Simulation summary

Q: What does r²SCAN+rVV10 give for Bi₂O₂Se (bismuth oxyselenide) (I4/mmm) (remark: with a line 68% as strong at 168 cm⁻¹)?
A: The wavenumber of the most intense Raman band in the 120–400 cm⁻¹ region is 370 cm-1.

Q: What does DFT-r2SCAN give for Y₂Ge₂O₇ (yttrium pyrogermanate) (P1̄) (remark: with a line 87% as strong at 347 cm⁻¹)?
A: The wavenumber of the most intense Raman band in the 120–400 cm⁻¹ region is 394 cm-1.